compound, symmetry, theory, result, lab value
SrLaIn2, P4/mmm, r²SCAN, plasma frequency 3.65 eV; rms Fermi velocity 5.03 ×10⁵ m/s; resistivity times mean free path 20.6 ×10⁻¹⁶ Ω m²; lowest plasma frequency 3.29 eV; highest plasma frequency 4.27 eV; resistivity times mean free path along best axis 16.4 ×10⁻¹⁶ Ω m², -
α-Hg3S2Cl2, I213, HSE06, calculated least direct gap 3.15 eV; calculated band gap with spin-orbit coupling 3.12 eV; calculated least direct gap with spin-orbit coupling 3.13 eV, "optical gap 3.2 eV, band gap 2.56 eV (indirect)"
Au6CuCa2, "P-3m1, #164", r²SCAN, reflectance (450 nm) 56 %; reflectance (550 nm) 64 %; reflectance (633 nm) 70 %; reflectance (650 nm) 71 %, -
CdMn2Cl6, P-31m, r²SCAN+U+rVV10 shifted to the HSE06 gap, refractive index at 589 nm (across c) 1.88; refractive index at 589 nm (along c) 1.82, -
TiTa2Pt, P42/mmc, r²SCAN, interband ε2 (3 eV) 15; interband ε2 (5 eV) 12, -
Al2Ga4Zn5, "C2/m, #12", r²SCAN, reflectance (450 nm) 84 %; reflectance (550 nm) 82 %; reflectance (633 nm) 83 %; reflectance (650 nm) 83 %, -
Pt4PdZr, "C2/m, #12", r²SCAN, interband ε2 (0.5 eV) 93; interband ε2 (0.75 eV) 66; interband ε2 (1 eV) 58; interband ε2 (1.25 eV) 46; interband ε2 (1.5 eV) 31; interband ε2 (2 eV) 21, -
Al2Ga8Ag3, "C2/m, #12", r²SCAN, states at the Fermi level per eV per atom of its element (Ag 4d) 0.064; states at the Fermi level per eV per atom of its element (Ga 4s) 0.11; states at the Fermi level per eV per atom of its element (Ga 4p) 0.28; states at the Fermi level per eV per atom of its element (Al 3p) 0.18, -
La2YPd9, P4/mmm, r²SCAN, resistivity times mean free path along worst axis 31.3 ×10⁻¹⁶ Ω m², -
C16H20MnN2O18, "P-1, #2", r²SCAN+U+rVV10, electron effective mass 19.00 m_e, -
BiTlLi2Br6, "R-3, #148", r²SCAN+rVV10 shifted to the HSE06 gap, refractive index at long wavelengths 2.05; electronic permittivity 4.20; refractive index at 589 nm 2.15; birefringence at long wavelengths 0.015; birefringence at 589 nm 0.020; Abbe number 13, -
Al3AgMg2, "R-3m, #166", r²SCAN, width of hyperbolic range 0.00 eV; mean interband ε2 from 800 to 2500 nm 69, -